Calculated properties

Task: estimate the HSE06 with spin-orbit coupling result for orthorhombic ThOs₂P₂ (Pnma).
Answer: separation of the Weyl points nearest the Fermi level by HSE06 0.00 Å⁻¹ and log10 of the conduction electrons per cm³ at 300 K by HSE06 14.6

Q: What does DFT-r2SCAN give for Ba₅(AsO₄)₃F apatite?
A: The bulk modulus is 65 GPa.

Experiment gives HfC (Fm-3m) a density of 12.6 g/cm³ (theoretical density) and a cohesive energy of 1510 kJ/mol, or 7.825 eV per atom (B1).
Q: What does DFT-r2SCAN give for rock salt hafnium monocarbide (Fm3̄m)?
A: The density is 12.66 g/cm³, the cohesive energy is 8.07 eV/atom and the states at Fermi level is 0.115 per eV per atom.

Task: estimate the r2SCAN+rVV10 result for trigonal Ta₉S₁₆ (P3̄m1).
Answer: density 7.64 g/cm³, cohesive energy 6.22 eV/atom and states at Fermi level 0.405 per eV per atom